DFT results

Crystal; Symmetry; Case; Theory; Theoretical Eg^dir [eV]
perovskite KMgF₃; Pm3̄m; under biaxial strain of +3% in the (001) plane; GW (G₀W₀@LDA); 11.63